First-principles data

Bi2Sb2Te3Se3 [Pm] by PBE+D3(BJ) -> V/N 30 Å³/atom
indium monotelluride [P-6m2], 2D sheet, 1L by HSE06+D3(BJ) -> IP 5.9 eV
(11-20) YBiO₃ surface [P3m1], film 5.6 angstroms in thickness by HSE06@PBE -> electron affinity 1.6 eV
(11-20) zinc silicon nitride surface [R3m], film 7.6 angstroms in thickness by DFT-LDA -> mean nearest-neighbour distance 1.749 Å, slab thickness between the outermost nuclei 6.740 Å, minimum nearest-neighbour distance 1.629 Å
W₃MoS₈ [Imm2], vanadium dopant on a W site (site 1 of 2), on 1 of 6 sublattice sites by DFT-LDA (remark: doubtful: it includes the strain energy of another functional's geometry) -> energy of substitution -0.3 eV
(110) zinc-blende indium(III) antimonide surface [F-43m], film 7.0 angstroms in thickness by r2SCAN meta-GGA -> electron affinity 4.3 eV; vs measured: electron affinity 4.59 eV (single crystal, (110) face, photoelectric threshold minus gap)
BiSbSe₃ [R3m] by r²SCAN+rVV10 (remark: doubtful: the gap is so narrow that the bands may be crossed or inverted) -> computed electronic band gap 0.1 eV
W₃NbS₅Se₃ [Cm], Vac_W (q = 0) center (next to 5 S and 1 Se), 24 atoms per supercell, pure elements as reference by PBE+D3(BJ) -> defect formation energy 5.7 eV
In₃NAsSb [Cm] by r2SCAN meta-GGA -> mean bond length at the N site for 4-fold coordination 2.281 Å
Ge₆Si [P-1], Sb_Ge center (site 1 of 6), on 1 of 24 sublattice sites by PET-MAD-S 1.6 (machine-learned potential) -> energy of substitution 0.7 eV
YIn2GaN4 [Cm], (010) surface, 3.6 Å film by DFT (PBE) -> E_surf 0.9 J/m^2
InPtSc [P31m], Vac_In (q = 0) center, 27 atoms per supercell, pure elements as reference by DFT (PBEsol) -> defect formation energy 2.3 eV
(100) NiRuGe₂ surface [Pmn2₁], film 4.7 angstroms in thickness by DFT (PBEsol) -> mean nearest-neighbour distance 2.368 Å, slab thickness between the outermost nuclei 3.114 Å, minimum nearest-neighbour distance 2.341 Å
β-Mn-type Al₂Mo₃C by DFT-LDA -> average DOS within approximately ±0.4 eV of the Fermi level 0.662 states/eV per atom
(110) Al₂NiCo surface [P4/mmm], film 6.1 angstroms in thickness by DFT (PBE) -> mean nearest-neighbour distance 2.451 Å, slab thickness between the outermost nuclei 4.274 Å, minimum nearest-neighbour distance 2.404 Å
Ti₃W₃Hf₂Si₈ [Pmm2] by DFT (PBE) -> V/N 16 Å³/atom